First-principles data

r2SCAN and r2SCAN+rVV10 predicts that Sr3AlAs3 (Cmce) has a highest longitudinal-optic (LO) polar mode frequency of 358 cm^-1.
PBEsol+U gives VMoO5 (#85) a highest longitudinal-optic (LO) polar mode frequency of 1015 cm^-1.
r2SCAN+U and HSE06 gives Y2VO5 (C2/c) a highest longitudinal-optic (LO) polar mode frequency of 880 cm^-1.
r²SCAN predicts that Ba3SiO5 (#140) has a highest longitudinal-optic (LO) polar mode frequency of 953 cm^-1.
r²SCAN predicts that rhombohedral LaOF (#166) has a highest longitudinal-optic (LO) polar mode frequency of 531 cm^-1.
r2SCAN and HSE06 gives spinel CdCr2S4 a highest longitudinal-optic (LO) polar mode frequency of 384 cm^-1.
PBEsol+U gives TiNbO4 (#109) a highest longitudinal-optic (LO) polar mode frequency of 793 cm^-1.
r2SCAN+rVV10 and HSE06 gives NbF4 (#139) a highest longitudinal-optic (LO) polar mode frequency of 767 cm^-1.
r2SCAN+U and HSE06 gives LaTiSiO5 (C2/c) a highest longitudinal-optic (LO) polar mode frequency of 982 cm^-1.
r²SCAN predicts that Ta2NiRuSn2 (#122) has a highest longitudinal-optic (LO) polar mode frequency of 277 cm^-1.
r²SCAN predicts that V2O5 (#55) has a highest longitudinal-optic (LO) polar mode frequency of 1051 cm^-1.
r²SCAN predicts that Sr2LaTaO6 (P21/c) has a highest longitudinal-optic (LO) polar mode frequency of 666 cm^-1.